Computed values

[r2SCAN shifted to the HSE06 gap] triclinic NpMoO4(OH)2 [P-1]: refractive index at 589 nm (at 33° from b) = 2.34, refractive index at 589 nm (at 11° from a) = 3.53, refractive index at 589 nm (at 52° from c) = 3.85
[HSE06] sulphotsumoite (Bi3Te2S): computed band gap = 0.06 eV
[r2SCAN] hexagonal NdCuAl [P-62m]: states at the Fermi level per eV per atom of its element (Nd 5d) = 0.99, states at the Fermi level per eV per atom of its element (Cu 3d) = 0.097, states at the Fermi level per eV per atom of its element (Al 3p) = 0.49
[r2SCAN] orthorhombic HoCrB4 [Pbam]: plasma frequency = 0.76 eV, rms Fermi velocity = 2.41 ×10⁵ m/s, resistivity times mean free path = 216 ×10⁻¹⁶ Ω m², lowest plasma frequency = 0.63 eV, highest plasma frequency = 0.81 eV, resistivity times mean free path along best axis = 184 ×10⁻¹⁶ Ω m²